First-principles data

ωB97X-D3(BJ) run on gas-phase Mo(N(CH3)2)4/SiH2Cl2 silylation transition state leading to Mo(N(CH3)2)3(SiHCl2) + HN(CH3)2, singlet path, step 2 of 2 finished: absolute frequency of the imaginary mode = 45 1/cm, Σq_Hirshfeld (atoms of reactant 1) = 0.51 e
ωB97X-D3(BJ) run on first-order saddle point on the gas-phase protolysis pathway from Ta(CH3)3Cl2 + HCOOH to Ta(HCOO)(CH3)3Cl + HCl, singlet path finished: absolute frequency of the imaginary mode = 178 1/cm, Σq_Hirshfeld (atoms of reactant 1) = 0.01 e
ωB97X-D3(BJ) run on gas-phase transition state leading from Ru(CH2CHCHCH2)(CO)2 and CH3OH to the oxidative-addition product RuH(CH2CHCHCH2)(CH3O)(CO)2, singlet path finished: absolute frequency of the imaginary mode = 1093 1/cm, Σq_Hirshfeld (atoms of reactant 1) = 0.23 e
ωB97X-D3(BJ) run on first-order saddle point on the gas-phase protolysis pathway from MoO(NH2)2Cl2 + NH3 to MoO(NH2)3Cl + HCl, singlet path, step 2 of 2 finished: absolute frequency of the imaginary mode = 342 1/cm, Σq_Hirshfeld (atoms of reactant 1) = -0.05 e
ωB97X-D3(BJ) run on first-order saddle point on the gas-phase protolysis pathway from NbF5 + CH3SH to Nb(CH3S)F4 + HF, singlet path finished: absolute frequency of the imaginary mode = 635 1/cm, Σq_Hirshfeld (atoms of reactant 1) = -0.09 e
ωB97X-D3(BJ) run on gas-phase ligand-exchange TS for Ti(CH3)Cl3 + Zn(C2H5)2 → Ti(C2H5)(CH3)Cl2 + Zn(C2H5)Cl, singlet path finished: absolute frequency of the imaginary mode = 34 1/cm, Ti–Zn bond length (additional bond between the reactants) = 2.77 Å, order of the additional titanium-zinc bond between the two reacting species from Mayer analysis = 0.14, Ti–H bond length (additional bond between the reactants) = 2.17 Å, order of the additional titanium-hydrogen bond between the two reacting species from Mayer analysis = 0.12, Σq_Hirshfeld (atoms of reactant 1) = -0.13 e
B3LYP-D4/C-PCM run on the first transition state in the aqueous cleavage of the Sn-O bond of Sn(OH)3-OSn(OH)3 (a cluster model of SnO2) by acetic acid, 3 further explicit waters, etchant at 1 mol/L, a path on which the metal first binds the new group; at this point: Sn-O forms finished: imaginary-mode frequency νi (magnitude) = 64 1/cm, bond angle between the attacking and departing groups = 66 °
ωB97X-V run on transition state of the gas-phase protolysis Ni(dmap)2 + CH3OH → Ni(CH3O)(dmap) + Hdmap, singlet path; Hdmap: 1-dimethylamino-2-propanol, dmap: 1-dimethylamino-2-propoxide (remark: spin-contaminated) finished: absolute frequency of the imaginary mode = 380 1/cm, Σq_Hirshfeld (atoms of reactant 1) = 0.17 e, first-reactant net spin population, absolute value = 0.04